SCAN gives LaPd2Al [P6_3/mmc] a volume of 21 Å³/atom.
PET-OMat-S (machine-learned potential) predicts that Sn5Ge4Si3 [Cm] has a volume of 28 Å³/atom.
r²SCAN predicts that TaVGe2Si2 [Amm2] has a volume of 15 Å³/atom.
WC gives YPtAs [P6_3mc] a volume of 20 Å³/atom.
LDA gives SnHgSe2 [Pmmn] a volume of 26 Å³/atom.
r²SCAN predicts that GeSnO4 [Cmmm] has a volume of 11 Å³/atom.
HISS gives PtAu3 [C2/m] a volume of 17 Å³/atom.
TM gives TaNb2Cr2Mo [Cmmm] ((010) in-plane biaxial strain of -1.2%) a volume of 15 Å³/atom.
r²SCAN gives ScRu2P2 [I4/mmm] a volume of 15 Å³/atom.
PET-OMat-S+D3(BJ) (machine-learned potential) predicts that LiAlSe2 [I-42d] has a volume of 22 Å³/atom.
PET-OMat-S (machine-learned potential) predicts that Sr2SnGe2 [P2/m] has a volume of 29 Å³/atom.
PBEsol predicts that Hg3ZnSTe3 [R3m] has a volume of 30 Å³/atom.